SrRh6SbAs3 [P-6m2, No. 187], neutral Sb on the Rh site (Sb_Rh) (11-fold site), 33-atom host supercell by r²SCAN -> density of states within about 0.4 eV of the Fermi level 0.492 states/eV per atom
K2N2F [C2/m, No. 12] by PET-MAD-S 1.6 (machine-learned potential) -> formation energy -1.30 eV/atom
Cu2GeSe2Te [Imm2, No. 44], (010) slab, 11.9 Å thick film by HSE06 (remark: doubtful: this k-mesh is coarse for a metal) -> ionization potential 5.00 eV
MnAgIn2Se4 [I-42m, No. 121], neutral Ag on the In site (Ag_In), 32-atom host supercell by r²SCAN -> mean outward shift of the defect site's first shell of neighbours -0.001 Å, largest shift of a host atom 0.135 Å